Crystal, Space group, Theory, Result
TlScTe2, P63/mmc, r2SCAN+rVV10, average Bader charge of Tl 0.50 e; average Bader charge of Sc 1.69 e; average Bader charge of Te -1.10 e
HfPd3Ga2, P-3m1, r2SCAN, average Bader charge of Hf 1.78 e; average Bader charge of Pd -0.83 e; average Bader charge of Ga 0.36 e
Pd2Te3, R-3m, r2SCAN+rVV10, average Bader charge of Pd -0.14 e; average Bader charge of Te 0.10 e
TiTaCAs, P-3m1, r2SCAN, average Bader charge of Ti 1.60 e; average Bader charge of Ta 1.63 e; average Bader charge of C -2.02 e; average Bader charge of As -1.21 e